Simulation summary

## Sr2CoMoO6 (space group C2/m, No. 12), Sr 3d5/2 core level
HSE06 results
binding energy from the valence band top: 130.61 eV

## Bi2MgSe4 (space group R-3m, No. 166), electrons in the conduction band
HSE06 + SOC results
highest power factor over relaxation time (with a coefficient of at least 100 microvolt per K, 600 K): 4.9 ×10¹⁰ W/(m K² s)
highest power factor over relaxation time (with a coefficient of at least 100 microvolt per K, 900 K): 8.0 ×10¹⁰ W/(m K² s)

## BaLa2WO7 (space group P21/c), at 300 K
r2SCAN results
lattice thermal conductivity: 2.2 W/(m K)
isotopically pure lattice thermal conductivity: 2.2 W/(m K)
lattice thermal conductivity in 100 nm grains: 1.7 W/(m K)
lattice thermal diffusivity: 0.97 mm²/s
isochoric heat capacity: 2.29 MJ/(m³ K)
heat capacity weighted anharmonic linewidth percent of frequency: 2.8

## GeO (space group Pbcm), holes
HSE06 + SOC results
Seebeck coefficient at 600 K (doping 1e+18 per cm³): 688 μV/K
Seebeck coefficient at 600 K (doping 1e+19 per cm³): 490 μV/K
Seebeck coefficient at 600 K (doping 1e+20 per cm³): 293 μV/K
Seebeck coefficient at 600 K (doping 1e+21 per cm³): 111 μV/K

## CaLaMnSnO6 (space group P1, No. 1)
r2SCAN+U and HSE06 results
static permittivity: 20

## CaMnTeO6 (space group P312)
r2SCAN+U and HSE06 results
remark: signs depend on the cell's orientation
piezoelectric stress coefficient (e14): 0.00 C/m²
piezoelectric stress coefficient (e22): -0.26 C/m²

## FeAsP (space group Pmn21, No. 31), at 300 K
r2SCAN results
lattice thermal conductivity (a): 50 W/(m K)
lattice thermal conductivity (b): 36 W/(m K)
lattice thermal conductivity (c): 40 W/(m K)

## Ba2SnSe3F2 (space group Pnma, No. 62)
r2SCAN+rVV10 results
mean phonon frequency (Ba): 97 cm-1
mean phonon frequency (Sn): 146 cm-1
mean phonon frequency (Se): 131 cm-1
mean phonon frequency (F): 215 cm-1

## 27R-silicon carbide
r2SCAN results
energy above hull: 0.0 meV/atom
cohesive energy: 6.44 eV/atom
density: 3.22 g/cm³
observed: density = 3.21 g/cm³ (27R); SiC (β (cubic), F-43m): cohesive energy = 6.34 eV per atom

## Ba2LaAlTe5 (space group Cmc21)
r2SCAN+rVV10 results
rms displacement at 298 K (Al, a): 0.116 Å
rms displacement at 298 K (Al, b): 0.123 Å
rms displacement at 298 K (Al, c): 0.135 Å
rms displacement at 298 K (Te, a): 0.111 Å
rms displacement at 298 K (Te, b): 0.124 Å
rms displacement at 298 K (Te, c): 0.126 Å

## barium hexathiohypodiphosphate (Ba2P2S6) (space group P21/c, No. 14)
r2SCAN+rVV10 results
vibrational free energy (50 K): 44 meV/atom
vibrational free energy (100 K): 40 meV/atom
vibrational free energy (200 K): 23 meV/atom
vibrational free energy (298 K): -4 meV/atom
vibrational free energy (600 K): -126 meV/atom
vibrational free energy (1000 K): -346 meV/atom

## Tl2Hg2PdCl8 (space group C2/m, No. 12), valence-band holes
r2SCAN + SOC results
remark: The holes are so heavy that they may hop rather than move in bands, which the calculation assumes
Seebeck coefficient at 300 K (doping 1e+18 per cm³): 711 μV/K
Seebeck coefficient at 300 K (doping 1e+19 per cm³): 512 μV/K
Seebeck coefficient at 300 K (doping 1e+20 per cm³): 315 μV/K
Seebeck coefficient at 300 K (doping 1e+21 per cm³): 122 μV/K

## CaGeIrO6 (space group P-31c, No. 163), at 300 K
r2SCAN results
lattice thermal conductivity: 9.5 W/(m K)
isotopically pure lattice thermal conductivity: 9.7 W/(m K)
lattice thermal conductivity in 100 nm grains: 6.1 W/(m K)
lattice thermal diffusivity: 3.9 mm²/s
isochoric heat capacity: 2.47 MJ/(m³ K)
heat capacity weighted anharmonic linewidth percent of frequency: 1.2

## Ag2ZnIn2S5 (space group Cm, No. 8)
r2SCAN results
mean longitudinal polar phonon: 35 meV

## zinc selenate (ZnSeO4) (space group Cmcm, No. 63), electrons in the conduction band
r2SCAN + SOC results
highest power factor over relaxation time (300 K): 2.6 ×10¹⁰ W/(m K² s)
highest power factor over relaxation time (600 K): 7.3 ×10¹⁰ W/(m K² s)
highest power factor over relaxation time (900 K): 13 ×10¹⁰ W/(m K² s)

## Ca3Sn2S7 (space group P63), at 600 K
r2SCAN+rVV10 results
frequency below which heat is carried in 100 nm grains (50%): 43 cm-1
frequency below which heat is carried in 100 nm grains (90%): 102 cm-1